Calculated properties

## Pt5PbSi [P4/mmm, tetragonal], (001) face
r²SCAN results
r2SCAN molecular adsorption energy of H2O: -0.48 eV

## DyCd2 [P6/mmm, hexagonal]
r²SCAN results
average vacancy-set energy: 1.39 eV